Computed values

When W10Ge10Si9 (I4/mmm) is calculated with r²SCAN (remark: with spin-orbit coupling), the energy above competing phases is 93 meV/atom.